First-principles data

## VAlFe2 (F222, no. 22)
MS-B86bl results
remark: doubtful: it includes the strain energy of another functional's geometry
VAl3–VFe3 mixing energy (I4/mmm endmembers as reference): -44.64 meV/atom